First-principles data

CoP4 (space group Immm), P = 6 GPa / SCAN / average DOS within approximately ±0.2 eV of the Fermi level: 0.470 states/eV per atom